Calculated properties

1. a-SiO2 terminated by OH at an areal density of 4.1 nm⁻², band of the Si-O stretch of OH bonded to Si (mixed with the bend of OH bonded to Si; motion of the slab's own bonds; the higher in wavenumber of 2 such; one mode per cell) at the reacting site after the step O-H* + Si(nPr)Cl3 → O-Si(nPr)Cl2* + HCl, cell area 1.5 nm²: r²SCAN+rVV10 (remark: one small patch, and a learned potential made the glass; the product may have lower forms) mean length of the stretching bonds 1.627 Å, Cartesian force constant between the bond's two atoms (along the bond) 26.4 eV/Å², share of the named motion in the band 45 %